Calculated properties

With PBEsol + non-self-consistent spin-orbit coupling on rescaled r²SCAN geometries, we obtain for a freestanding (100) thin film (t = 1.16 nm) of iridium (Ir) [Fm-3m, no. 225] (6-atomic-layer slab, ordered O adsorption on the top side at a coverage of 6.7 × 10¹⁴ atoms/cm², conduction along [011] at 300 K) (remark: not checked against measurements) a ballistic conductance per unit width at E − E_F = -0.2 eV of 17.3 G₀/nm, a ballistic conductance per unit width at E − E_F = -0.1 eV of 16.9 G₀/nm, a ballistic conductance per unit width at E − E_F = +0.1 eV of 16.3 G₀/nm and a ballistic conductance per unit width at E − E_F = +0.2 eV of 17.3 G₀/nm.
Calculations on a free-standing 1.24 nm thick (100) film of CoSi2 [Fm-3m] (9 atomic layers, both faces Si-terminated, 300 K, current along [001]) with RPBE on rescaled r²SCAN geometries (remark: not checked against measurements) yield a width-normalized ballistic conductance of 14.9 G₀/nm, an area-specific ballistic conductance G_bal/A of 0.916 ×10¹⁵ S/m², a bulk-normalized ballistic conductance per area of 1.16 and a conductivity relative to bulk at the same constant relaxation time of 0.943.
Calculations on a free-standing 3 nm thick (111) film of Mo [Im-3m] (33 atomic layers, 300 K, current along [1-21]) with DFT (r2SCAN) (remark: not checked against measurements) yield a width-normalized ballistic conductance of 19.0 G₀/nm, an area-specific ballistic conductance G_bal/A of 0.491 ×10¹⁵ S/m², a bulk-normalized ballistic conductance per area of 0.412 and a conductivity relative to bulk at the same constant relaxation time of 0.198.
Calculations on a free-standing 1.07 nm thick (100) film of Cu [Fm-3m] (6 atomic layers, 300 K, current along [011]) with PBEsol on rescaled r²SCAN geometries (remark: not checked against measurements) yield a width-normalized ballistic conductance of 15.8 G₀/nm, an area-specific ballistic conductance G_bal/A of 1.14 ×10¹⁵ S/m², a bulk-normalized ballistic conductance per area of 0.966 and a conductivity relative to bulk at the same constant relaxation time of 0.858.
Calculations on a freestanding (111) thin film (t = 1.12 nm) of ruthenium aluminide (RuAl) [Pm-3m, no. 221] (13 atomic layers thick, Al-terminated top and bottom, top side covered with 6.5 ordered Cl adatoms per nm², current in the [1-21] direction at 300 K) with PBEsol on rescaled r²SCAN geometries (remark: not checked against measurements) yield a ballistic conductance per unit width at E − E_F = -0.2 eV of 12.1 G₀/nm, a ballistic conductance per unit width at E − E_F = -0.1 eV of 11.7 G₀/nm, a ballistic conductance per unit width at E − E_F = +0.1 eV of 10.5 G₀/nm and a ballistic conductance per unit width at E − E_F = +0.2 eV of 9.45 G₀/nm.